Calculated properties

1. w-AlN, Hf–vacancy defect pair (Hf_Al–V_N), charge +1, spin 1/2, about Cs symmetry, nucleus: Al with 4 N at 1.87 to 1.90 Å, 5.34 Å from the atom with the most spin, mean of 2 alike: DD-PBE0 on HSE06 geometries (remark: rough, as it's sensitive to the k-mesh; the isotropic part lacks core polarization) isotropic ²⁷Al HFCC 10.9 MHz, axial part b of the aluminum-27 hyperfine interaction (A∥ = A_iso + 2b) 1.59 MHz
2. short-circuited RuO2(100)/Hf0.5Zr0.5O2(001)/RuO2(100) capacitor with a polar Pca2_1 film and O-terminated electrodes, 8 cation planes thick, ordered alloy, rutile RuO2 strained to fit the film, abrupt single-domain model, polarization counted from cubic fluorite, with 1 O added for each outermost cation at its top interface, polarized away from the top interface, at the interface that the polarization points toward: r²SCAN+rVV10 (remark: not checked against measurements; the film reconstructed here) area-normalised count of contacts from film zirconium to electrode ruthenium 7.6 per nm², minimum distance between Zr in the film and Ru in the electrode 2.97 Å, mean contact distance between the film's zirconium and the electrode's ruthenium atoms 3.24 Å
3. gas-phase dissociative ionization e⁻ + Co(CO)2(NO)(thf) → Co(CO)2(thf) + NO⁺ + 2 e⁻, thf: tetrahydrofuran: PBE0-D3(BJ)//ωB97X-D3(BJ) (remark: not checked against measurements) reaction threshold energy from thermochemistry at 0 K 11.46 eV
4. Zn4 cluster on freestanding monolayer MoS2 with one in 16 top S atoms missing, lowest flat-lying form: r²SCAN+rVV10 (remark: the flat form isn't level) shortest Zn-Zn distance in the cluster 2.43 Å, d_min to surface S 2.61 Å, sum of the Bader charges of the cluster atoms 0.84 e, cluster-projected net spin moment, Hirshfeld scheme 0.2 μB, cluster adhesion energy referenced to the unrelaxed gas-phase cluster in its supported shape (positive means bound) 3.21 eV
5. outward N diffusion at Mo(111), the most weakly bound atom of an adsorbed layer of 5.8 N atoms/nm² (3 per cell), with the others left on the surface, from its most stable site 2.15 to 4.3 Å deep to that up to 2.15 Å deep: BEEF-vdW on rescaled rev-vdW-DF2 geometries (remark: not checked against measurements) overall activation barrier Ea (not ZPE-corrected) 1.22 eV
6. bare (-111) surface of monoclinic HfO2, F atom (in C4F5; bonded to C; F-C 1.30 Å; one of 2 alike) of reacted hexafluorobutadiene (split into C4F5 (on Hf and O) and F (on Hf)), coverage 0.76 per nm²: HSE06 ΔSCF on r²SCAN+rVV10 geometries (remark: not checked against measurements; other products may be lower) F 1s binding energy shift with respect to the F–C (1.31 Å) F of the free C4F6 molecule -1.15 eV
7. clean GaN(10-10), etch step *NH + HCl(g) → Cl (on 1 Ga) + *NH-H (HCl splitting its H-Cl bond; once the site has reacted with 1 HCl), 0.99 nm² cell: r²SCAN+rVV10 slab HOMO energy vs. vacuum before the reaction step -6.34 eV, lowest unoccupied level of the slab relative to the vacuum level before reaction -4.35 eV, vacuum-aligned highest occupied level of the product slab, free of gaseous products -6.67 eV, vacuum-referenced energy of the slab's lowest unoccupied state after reaction and desorption of any volatile product -4.63 eV
8. uncovered (0001) surface of the hexagonal phase of La2O3, ordered monolayer of the amine C6H7N (R-NH2 → RNH2*, R = phenyl): optB88-vdW on rev-vdW-DF2 geometries (remark: not checked against measurements; a small difference, which magnifies errors) incremental reaction energy per added molecule (2.99 → 3.74 nm⁻², negative if exothermic) -1.2 eV, incremental reaction energy per added molecule (3.74 → 4.99 nm⁻², negative if exothermic) -0.5 eV
9. (OH + H)/GaAs(110) at full coverage (one OH atop each surface Ga, one H atop each surface As), band of the symmetric Si-C stretch of CH3 bonded to Si (one mode per cell) at the reacting site after the step O-H* + SiMe3(NMe2) → O-SiMe3* + HNMe2, 1.4 nm² cell: rev-vdW-DF2 (remark: not checked against measurements; the product may have lower forms) IR intensity per cell from the dynamic dipole normal to the surface 0.1 km/mol
10. SiCl3N(C(CH3)(NCH3))(CH3)* → SiCl2N(C(CH3)(NCH3))(CH3)* + Cl* on the Co/Si-terminated CoSi2(110) surface: optB88-vdW//rev-vdW-DF2 (remark: not checked against measurements; a lower, chelated state may have been missed) reaction energy with each species adsorbed separately -1.35 eV
11. Lu-doped polar orthorhombic ZrO2 (Pca2₁) with Lu on 6.25% of cation sites and charge-compensating vacancies on 1.56% of O sites, (001) film at +2% biaxial strain, one quasi-random Zr30Lu2O63 cell, uniform polarization reversal with oxygen crossing the cation planes, through Pbcm: r²SCAN+rVV10 V‡ per cation site 33.94 Å³, calculated Eg (at the transition state) 3.25 eV
12. the gas-phase protolysis AlH(CH3)2 + HBr → AlH(CH3)Br + CH4: ωB97X-D3(BJ) Al–C interatomic distance for the bond that reacts in the first reactant 1.95 Å, BO_Mayer(Al–C) of the reacting bond in reactant 1 1.06, Hirshfeld charge of Al in the first reactant 0.55 e, separation between the H and Br atoms of the second reactant's reacting bond 1.42 Å, H–Br Mayer bond order in the second reactant (reacting bond) 0.99